Calculated properties

| Formula | Symmetry | Functional | ΔE$_{mix}$ vs. P63mc InN and P63mc AlN [meV per atom] |
|---|---|---|---|
| AlInN$_{2}$ | Pmc2$_{1}$ | MACE-MPA-0+D3(BJ) (machine-learned potential) | 27.65 |